DFT results

1. ZrTiSe2Te2, scandium-on-zirconium substitution (Sc_Zr) in a sheet, substituted fraction x = 1/12: DFT-PBEsol (remark: doubtful) total magnetization of the cell 1 μB
2. thortveitite (Sc2Si2O7) (C2/m), niobium-on-scandium substitution (Nb_Sc), substituted fraction x = 1/6: DFT-PBEsol total magnetization of the cell 2 μB, maximum site-projected spin moment 1.084 μB
3. YScInN3 (P2/m), neutral yttrium vacancy defect (Vac_Y), 24-atom supercell: DFT (LDA) (remark: doubtful: the moment doesn't fit the electron count, so bands are partly filled on this k-mesh) total magnetization of the cell 1.195 μB, maximum site-projected spin moment 0.316 μB
4. nevskite (BiSe) (P-3m1), cadmium-on-bismuth substitution (Cd_Bi) (site 2 of 3), substituted fraction x = 1/18: mBEEF (remark: doubtful: the moment doesn't fit the electron count, so bands are partly filled on this k-mesh) total magnetization of the cell 0.532 μB, maximum site-projected spin moment 0.042 μB